r2SCAN on r2SCAN+rVV10 geometries gives an O atom (bonded to C, and to Ti of the surface) of intact adsorbed tBuCOOH on bare TiN (100) substrate (coverage 0.86 per nm²) (remark: at best metastable, as a reacted form is lower; the hole is probably overscreened in this small cell) a Bader charge of O (with the core hole, counting its charge) of -0.74 e and an adsorbate's gain of Bader electrons with the core hole (which overstates the charge transfer) of 0.54. rev-vdW-DF2 predicts that AlHCl2 adsorbed on Al-terminated RuAl(100) (remark: this method missed its lab check on binding energies) has a harmonic free energy of adsorption at 10 Pa (200 °C) of -1.16 eV, a harmonic free energy of adsorption at 10 Pa (300 °C) of -0.89 eV and a harmonic free energy of adsorption at 10 Pa (400 °C) of -0.63 eV. harmonic transition-state theory on r2SCAN+rVV10//rev-vdW-DF2 gives the reaction SiCl* + H* → HCl* + Si* on Si-terminated C49-TiSi2(021) (axes a < c < b) (remark: the same calculation in rev-vdW-DF2 missed its lab check on barriers) a log10 of the forward rate constant in s⁻¹ (200 °C, per site at unit coverages) of -6.7, a log10 of the forward rate constant in s⁻¹ (300 °C, per site at unit coverages) of -3.1, a log10 of the forward rate constant in s⁻¹ (400 °C, per site at unit coverages) of -0.7 and a log10 of the backward rate constant in s⁻¹ (300 °C, per site at unit coverages) of 10.0. LDA predicts that Pca2₁ Hf$_{0.5}$Zr$_{0.5}$O$_{2}$ with 6.25% Y on cation sites, compensated by vacancies on 1.56% of O sites (clamped to the polar phase's (111) plane at -2% biaxial strain, in its own lowest orientation, one quasi-random Hf15Zr15Y2O63 cell) (remark: not checked against measurements) has an energy relative to the polar Pca21 film of -0.6 meV per formula unit. DD-PBE0 predicts that interstitial H in amorphous In-Ga-Zn oxide (In:Ga:Zn = 1:4:1) (174-atom sample no. 8, Fermi level at the conduction band minimum, against ½H2) (remark: a learned potential made the glass; not checked against measurements) has a formation energy at the most stable site (charge +1) of -0.27 eV and a formation energy at the most stable site (charge -1, counting only the hydride at -1) of 0.00 eV. B3LYP-D4/C-PCM with no outer waters gives aqueous [Ni(C6H4N3)(H2O)5]⁺ (octahedral, triplet, ligand bound by 1 ring N; ligand, in any protonation state: benzotriazole) a bond length from Ni to the ligand's ring N of 2.040 Å, a shortest bond length from Ni to water of 2.099 Å and a longest bond length from Ni to water of 2.115 Å. r2SCAN+rVV10 gives a vacuum-separated Hf$_{0.5}$Zr$_{0.5}$O$_{2}$ (110) slab containing 8 cation layers and constructed from the monoclinic structure (space group P21/c) (Hf and Zr in alternate planes, at -1.5% biaxial strain, bare) (remark: this method missed its lab check) a change from the bulk in the spacing between cation layers 7 and 8 (counted from the face with the higher vacuum level) of -15.2 %. transition-state theory on optB88-vdW//r2SCAN+rVV10 predicts that methoxo(methyl)bis(methylcyclopentadienyl)hafnium adsorbed on a full inhibitor layer of acetic acid (bound by AcOH + OH* → C2H3O2* + H2O; 3.4 per nm²), less one molecule per cell, on amorphous SiO$_{2}$ surface bearing 4.1 OH groups per nm² (1.45 nm² cell) (remark: not checked against measurements; one patch of a glass that a learned potential made; the slab has a lower form; with estimated vibrations) has a Arrhenius activation energy of molecular desorption (250 °C) of 1.22 eV, a log10 of the rate constant of molecular desorption in s⁻¹ (150 °C) of 4.2, a log10 of the rate constant of molecular desorption in s⁻¹ (250 °C) of 7.0 and a log10 of the rate constant of molecular desorption in s⁻¹ (350 °C) of 8.8.